Computed values

r2SCAN molecular dynamics run on bare monoclinic HfO2(-111), one impact of a neutral 25 eV F atom, incident along the normal, aimed at a point 0.1 Å from the highest Hf atom, on a line that passes 1.69 Å from O at the top and 0.10 Å from Hf 0.9 Å below the top, slab at 0 K (remark: the pseudopotentials make the closest collision's repulsion too high; the total energy wasn't well conserved; one trajectory, not a mean) finished: maximum O recoil energy in the slab = 0.91 eV, maximum Hf recoil energy in the slab = 8.09 eV